DFT results

[vdW-DF2] CuY2Ca [P4/mmm]: volume per atom = 29.4 Å3/atom
[r2SCAN+SOC] Pd4HfLu3 [Cm], -0.8% uniaxial strain along [001]: calculated energy gap = 0.00 eV
[DFT-PBEsol] monoclinic barium carbonate: ΔEf = -2.35 eV per atom; vs measured: BaCO3 (witherite, Pnma): formation enthalpy = -1218.8 kJ/mol (298.15 K)
[DFT-PBEsol] Ta2CN [P3m1]: basal-plane ρλ = 13.05 10⁻¹⁶ Ω m², ρλ product along [001] = 8.501 10⁻¹⁶ Ω m²